Simulation summary

transition-state theory on r2SCAN+rVV10 predicts that HfCl4 adsorbed on a full inhibitor layer of diethyl sulfide (bound by Et2S → C2H5S* + C2H5*; 2.7 per nm²), less one molecule per cell, on bare W(110) (1.48 nm² cell) (remark: not checked against measurements; with estimated vibrations) has an Arrhenius activation energy Ea,des for desorption of the intact molecule, T = 250 °C of 2.34 eV, a log10 of the prefactor of molecular desorption in s⁻¹ at 250 °C of 18.3, a log10(k_des/s⁻¹) for molecular desorption at 150 °C of -9.5, a log10(k_des/s⁻¹) for molecular desorption at 250 °C of -4.2 and a log10(k_des/s⁻¹) for molecular desorption at 350 °C of -0.6. transition-state theory on optB88-vdW//r2SCAN+rVV10 gives MoO2Cl2 adsorbed on a full inhibitor layer of butyltrihydroxysilane (bound by Si(nBu)(OH)3 + H* → SiC4H11O2* + H2O; 2.8 per nm²) on OH-terminated amorphous SiO2 (4.1 OH nm⁻²) (1.45 nm² cell) (remark: not checked against measurements; one patch of a glass that a learned potential made; the slab has a lower form; with estimated vibrations) an Arrhenius activation energy Ea,des for desorption of the intact molecule, T = 400 °C of 1.03 eV, a log10(k_des/s⁻¹) for molecular desorption at 250 °C of 8.1, a log10(k_des/s⁻¹) for molecular desorption at 400 °C of 10.3 and a log10(k_des/s⁻¹) for molecular desorption at 550 °C of 11.7. transition-state theory on r2SCAN+rVV10 predicts that MoO2Cl2 adsorbed on a full inhibitor layer of methanesulfonic acid (bound by MeSO3H + OH* → CH3SO3* + H2O; 3.6 per nm²) on amorphous Al2O3 with 7.2 OH per nm² (1.11 nm² cell) (remark: not checked against measurements; one patch of a glass that a learned potential made; the slab has a lower form; with estimated vibrations) has an Arrhenius activation energy Ea,des for desorption of the intact molecule, T = 400 °C of 0.79 eV, a log10 of the prefactor of molecular desorption in s⁻¹ at 400 °C of 17.3, a log10(k_des/s⁻¹) for molecular desorption at 250 °C of 9.7, a log10(k_des/s⁻¹) for molecular desorption at 400 °C of 11.4 and a log10(k_des/s⁻¹) for molecular desorption at 550 °C of 12.4. transition-state theory on r2SCAN+rVV10 predicts that bis(ethylcyclopentadienyl)ruthenium adsorbed on a full inhibitor layer of 3-hexyne (bound by hexyne → C6H9* + ½ H2; 3.2 per nm²) on clean Ru(0001) (1.57 nm² cell) (remark: not checked against measurements; with estimated vibrations) has an Arrhenius activation energy Ea,des for desorption of the intact molecule, T = 250 °C of 0.66 eV, a log10 of the prefactor of molecular desorption in s⁻¹ at 250 °C of 18.2, a log10(k_des/s⁻¹) for molecular desorption at 150 °C of 10.4, a log10(k_des/s⁻¹) for molecular desorption at 250 °C of 11.9 and a log10(k_des/s⁻¹) for molecular desorption at 350 °C of 12.9.